Simulation summary

Q: What does PBEsol give for the band of the Si-O stretch of OH bonded to Hf and Si (one mode per cell) at the reacting site after the step O-HfCl3* + H2O2 → O-HfCl2(OOH)* + HCl (earlier: HfCl4 binds at O-H and loses Cl as HCl) on (101)-oriented alpha-cristobalite SiO2 with 4.9 Q3 Si-OH surface sites per nm² (1.6 nm² cell) (remark: not checked against measurements; the product may have lower forms; less sure, as it couples to atoms that were held)?
A: The IIR per cell (E ⊥ surface) is 30 km/mol.